Computed values

Within r2SCAN+rVV10, the reaction Ru(tmm)(CO)3 → Ru(tmm)(CO)2* + CO (Ru(tmm)(CO)3 = tricarbonyl(trimethylenemethane)ruthenium) at a full inhibitor layer of benzotriazole (bound by benzotriazole + NH2* → C6H4N3* + NH3; 3.4 per nm²), less one molecule per cell, on amorphous Si3N4 with 4.3 NH2 and 4.3 NH per nm² (1.16 nm² cell) (remark: an unconfirmed saddle; one patch of a glass that a learned potential made; the slab has a lower form) is found to have a qB(reacting N, TS) from Bader charge analysis of -1.58 e, a qB(reacting Ru, TS) from Bader charge analysis of 0.84 e and a qB(reacting C, TS) from Bader charge analysis of 1.14 e.